DFT results

SiH4/a-SiO2 (2.1 OSiMe3 nm⁻², 2.1 OH nm⁻²) (coverage 0.69 × 10¹⁴ cm⁻², molecular state) was studied in r²SCAN+rVV10 (remark: distant slab atoms move, so it may depend on the cell's size; one small patch, and a learned potential made the glass; the surface is metastable, as it has a lower form), where its substrate deformation energy E_def,sub equals 0.09 eV, its deformation energy of the adsorbate equals 0.01 eV, its interaction energy between the deformed adsorbate and the deformed surface equals -0.41 eV, its nonlocal vdW term of the adsorption energy equals -0.21 eV, its zero-point energy change upon adsorption (ΔZPE) equals 0.06 eV and its highest harmonic ν̃ of the adsorbate equals 2253 1/cm.
EtSH adsorbed on amorphous Al2O3 with 7.2 F per nm² (coverage 0.90 × 10¹⁴ cm⁻², molecular state) was studied in r²SCAN+rVV10 (remark: one small patch, and a learned potential made the glass; the surface is metastable, as it has a lower form; a bond of the surface opens), where its substrate deformation energy E_def,sub equals 0.52 eV, its deformation energy of the adsorbate equals 0.04 eV, its interaction energy between the deformed adsorbate and the deformed surface equals -1.84 eV and its nonlocal vdW term of the adsorption energy equals -0.23 eV.
Within r²SCAN+rVV10, (3-aminopropyl)triethoxysilane adsorbed on TiN(111), with a full layer of O in the places of the next N (coverage 0.68 per nm², intact) (remark: an idealized termination; a bond of the surface opens) is found to have a substrate deformation energy E_def,sub of 1.42 eV, a deformation energy of the adsorbate of 0.32 eV, an interaction energy between the deformed adsorbate and the deformed surface of -3.62 eV and a nonlocal vdW term of the adsorption energy of -0.60 eV.
Within r²SCAN+rVV10, SF4/Ge(100)-p(2×2), clean surface with buckled dimers (coverage 0.78 × 10¹⁴ cm⁻², molecular state) (remark: at best metastable, as a reacted form is lower in r2SCAN+rVV10) is found to have a substrate deformation energy E_def,sub of 0.05 eV, a deformation energy of the adsorbate of 0.17 eV, an interaction energy between the deformed adsorbate and the deformed surface of -0.77 eV, a nonlocal vdW term of the adsorption energy of -0.27 eV, a zero-point energy change upon adsorption (ΔZPE) of -0.01 eV and a highest harmonic ν̃ of the adsorbate of 789 1/cm.
HCl on H-terminated Si(110), all top-layer Si dangling bonds capped by H (coverage 0.80 × 10¹⁴ cm⁻², molecular state) was studied in r²SCAN+rVV10, where its substrate deformation energy E_def,sub equals 0.00 eV, its deformation energy of the adsorbate equals 0.00 eV, its interaction energy between the deformed adsorbate and the deformed surface equals -0.14 eV, its nonlocal vdW term of the adsorption energy equals -0.07 eV, its zero-point energy change upon adsorption (ΔZPE) equals 0.02 eV and its highest harmonic ν̃ of the adsorbate equals 2829 1/cm.
C2H4 adsorbed on a β-Si3N4(0001) surface terminated with 6.0 NH2 nm⁻² and 6.0 NH nm⁻² (coverage 0.67 × 10¹⁴ cm⁻², molecular state) was studied in r²SCAN+rVV10, where its substrate deformation energy E_def,sub equals 0.00 eV, its deformation energy of the adsorbate equals 0.00 eV, its interaction energy between the deformed adsorbate and the deformed surface equals -0.23 eV, its nonlocal vdW term of the adsorption energy equals -0.13 eV, its zero-point energy change upon adsorption (ΔZPE) equals 0.02 eV and its highest harmonic ν̃ of the adsorbate equals 3211 1/cm.
Within r²SCAN+rVV10, adsorbed HfF4 on the hydroxylated (-111) surface of monoclinic HfO2, with 2.3 terminal and 2.3 bridging OH groups per nm² (coverage 0.76 × 10¹⁴ cm⁻², molecular state) is found to have a substrate deformation energy E_def,sub of 1.17 eV, a deformation energy of the adsorbate of 1.48 eV, an interaction energy between the deformed adsorbate and the deformed surface of -6.25 eV, a nonlocal vdW term of the adsorption energy of -0.39 eV, a zero-point energy change upon adsorption (ΔZPE) of 0.05 eV and a highest harmonic ν̃ of the adsorbate of 643 1/cm.
Within r²SCAN+rVV10, MeNH2 adsorbed on hydroxylated anatase TiO2(001), with 4.7 terminal OH per nm² (coverage 0.78 per nm², intact) (remark: the real surface's reconstruction is left out; at best metastable, as a reacted form is lower in r2SCAN+rVV10) is found to have a substrate deformation energy E_def,sub of 0.45 eV, a deformation energy of the adsorbate of 0.02 eV, an interaction energy between the deformed adsorbate and the deformed surface of -1.56 eV and a nonlocal vdW term of the adsorption energy of -0.22 eV.
Within r²SCAN+rVV10, MnCp2 adsorbed on bare Cu(111) (coverage 1.14 × 10¹⁴ cm⁻², molecular state) is found to have a substrate deformation energy E_def,sub of 0.01 eV, a deformation energy of the adsorbate of 0.00 eV, an interaction energy between the deformed adsorbate and the deformed surface of -0.82 eV and a nonlocal vdW term of the adsorption energy of -0.52 eV.
Ru(acac)3 adsorbed on Ru(0001), with a quarter layer of O in hcp hollows (2×2) (coverage 0.57 × 10¹⁴ cm⁻², molecular state) was studied in r²SCAN+rVV10 (remark: partly dissociated, with a bond stretched by over 18%), where its substrate deformation energy E_def,sub equals 0.23 eV, its deformation energy of the adsorbate equals 3.05 eV, its interaction energy between the deformed adsorbate and the deformed surface equals -5.73 eV and its nonlocal vdW term of the adsorption energy equals -1.74 eV.
NH2 precursor or reactant on an unpassivated monoclinic ZrO2(-111) surface (coverage 0.75 × 10¹⁴ cm⁻², molecular state) was studied in r²SCAN+rVV10, where its substrate deformation energy E_def,sub equals 0.20 eV, its deformation energy of the adsorbate equals 0.03 eV, its interaction energy between the deformed adsorbate and the deformed surface equals -1.48 eV, its nonlocal vdW term of the adsorption energy equals -0.14 eV, its zero-point energy change upon adsorption (ΔZPE) equals 0.14 eV and its highest harmonic ν̃ of the adsorbate equals 3526 1/cm.
Within r²SCAN+rVV10, HfCl4 adsorbed on bare Pt(111) (coverage 0.94 per nm², intact) is found to have a substrate deformation energy E_def,sub of 0.21 eV, a deformation energy of the adsorbate of 2.52 eV, an interaction energy between the deformed adsorbate and the deformed surface of -4.74 eV, a nonlocal vdW term of the adsorption energy of -0.80 eV, a zero-point energy change upon adsorption (ΔZPE) of 0.02 eV and a highest harmonic ν̃ of the adsorbate of 367 1/cm.